Simulation summary

Si-Si bond oxidation step in aqueous H2O2 for SiH2-Si on a (100)-like edge of a ten-atom cage cluster cut from bulk Si and terminated with H, 3 further explicit waters, etchant at 1 mol/L, multistep oxidation
functional: LC-ωPBE-D3(BJ)/SMD//B3LYP-D4
remark: this method missed its lab check
relative Gibbs energy of the pre-reactive complex (25 °C, separated reactants as zero): 27.4 kJ/mol
ΔG of the pre-cleavage intermediate measured from the separated reactants at 25 °C: 113.7 kJ/mol
Gibbs energy at 25 °C of the 2nd TS (forming bond Si–O, breaking bonds Si–Si and O–O) minus that of the separated reactants: 149.6 kJ/mol
ΔG(separated reactants → product complex) at 25 °C: -428.0 kJ/mol

the aqueous cleavage of the Si-N bond of Si(OH)3-NH2 (a cluster model of silicon nitride) by HF2⁻ with NH4⁺, 3 further explicit waters, etchant at 1 mol/L, its parts already together, associative path
functional: PBE0-D3(BJ)/SMD//B3LYP-D4
remark: this method missed its lab check
relative Gibbs energy of the pre-reactive complex (25 °C, separated reactants as zero): -6.2 kJ/mol
ΔG‡(TS1) vs. separated reactants (Si–F formation, 25 °C): 18.6 kJ/mol
G(adduct intermediate) − G(separated reactants) at 25 °C: -32.0 kJ/mol
relative free energy of TS2 at 25 °C (Si-N cleavage, separated reactants taken as zero): -15.3 kJ/mol
ΔG(separated reactants → product complex) at 25 °C: -50.5 kJ/mol

Si–N bond cleavage by H3PO4 together with H3O⁺ in the silicon nitride cluster model Si(NHSiH3)2F-NHSiH3 in aqueous solution, 3 further explicit waters, etchant at 1 mol/L, its parts already together, associative path
functional: LC-ωPBE-D3(BJ)/SMD//B3LYP-D4
remark: this method missed its lab check
relative Gibbs energy of the pre-reactive complex (25 °C, separated reactants as zero): 7.0 kJ/mol
ΔG‡(TS1) vs. separated reactants (Si–O formation, 25 °C): 17.8 kJ/mol
G(adduct intermediate) − G(separated reactants) at 25 °C: -17.2 kJ/mol
relative free energy of TS2 at 25 °C (Si-N cleavage, separated reactants taken as zero): 0.7 kJ/mol
ΔG(separated reactants → product complex) at 25 °C: -46.3 kJ/mol

the aqueous oxidation of the Si-Si bond of Si(BH3⁻)(SiH3)(OH)-SiH3 (a cluster model of silicon with boron) by H2O2, 3 further explicit waters, etchant at 1 mol/L, one-step oxidation
functional: ωB97M-V/C-PCM//B3LYP-D4
remark: this method missed its lab check
relative Gibbs energy of the pre-reactive complex (25 °C, separated reactants as zero): 15.3 kJ/mol
Gibbs energy of the transition state relative to the separated reactants (2 Si-O bonds form, Si-Si breaks, O-O breaks and 5 H transfers, 25 °C): 123.7 kJ/mol
ΔG(separated reactants → product complex) at 25 °C: -512.4 kJ/mol

Si–Ge oxidation reaction between HO2⁻ and the Si(GeH3)2(OH)–GeH3 molecular cluster model of SiGe in aqueous solution, 3 further explicit waters, etchant at 1 mol/L, multistep oxidation
functional: PBE0-D3(BJ)/SMD//B3LYP-D4
remark: this method missed its lab check
relative Gibbs energy of the pre-reactive complex (25 °C, separated reactants as zero): -19.2 kJ/mol
ΔG‡(TS1) vs. separated reactants (Si–O formation, 25 °C): 28.2 kJ/mol
G(adduct intermediate) − G(separated reactants) at 25 °C: 6.3 kJ/mol
relative free energy ΔG of transition state 2 (H transfer accompanying Ge–O formation and rupture of Si–Ge and O–O) at 25 °C with the separated reactants taken as zero: 8.7 kJ/mol
ΔG(separated reactants → product complex) at 25 °C: -430.8 kJ/mol

oxidation of the Ga–Sb bond in the GaSb cluster model Ga(OH)2(H2O)-SbH2 by Br2 in aqueous solution, 3 further explicit waters, etchant at 1 mol/L
functional: LC-ωPBE-D3(BJ)/SMD//B3LYP-D4
remark: this method missed its lab check; includes the metal's uptake of water; the metal may hold too few waters
relative Gibbs energy of the pre-reactive complex (25 °C, separated reactants as zero): 38.3 kJ/mol
ΔG(separated reactants → product complex) at 25 °C: -271.7 kJ/mol

aqueous cleavage of the Si-O bond of Si(CH(CH3)2)(OH)2-OSiH3 (a cluster model of a low-k film or a silane's monolayer) by HF, 3 further explicit waters, etchant at 1 mol/L, associative path
functional: PBE0-D3(BJ)/SMD//B3LYP-D4
remark: this method missed its lab check
relative Gibbs energy of the pre-reactive complex (25 °C, separated reactants as zero): 15.7 kJ/mol
G(TS1) − G(separated reactants) for Si–F bond formation with H transfer at 25 °C: 69.4 kJ/mol
Gibbs free energy at 25 °C of adduct intermediate Int1 referenced to the infinitely separated reactants: 65.7 kJ/mol
ΔG(IM2) relative to isolated reactants (adduct, T = 25 °C): 53.9 kJ/mol
ΔG(TS3, Si–O cleavage) vs. separated reactants at 25 °C: 56.8 kJ/mol
ΔG(separated reactants → product complex) at 25 °C: 10.0 kJ/mol

wet-etch reaction in which aqueous HF2⁻ cleaves the Si-N bond of SiH3-NHSiH3 (a molecular model of polysilazane or H-rich nitride), 3 further explicit waters, etchant at 1 mol/L, associative path
functional: LC-ωPBE-D3(BJ)/SMD//B3LYP-D4
remark: this method missed its lab check
relative Gibbs energy of the pre-reactive complex (25 °C, separated reactants as zero): 28.7 kJ/mol
G(TS1) − G(separated reactants) for Si–F bond formation with H transfer at 25 °C: 47.2 kJ/mol
G(adduct intermediate) − G(separated reactants) at 25 °C: -9.6 kJ/mol
ΔG(separated reactants → product complex) at 25 °C: -18.6 kJ/mol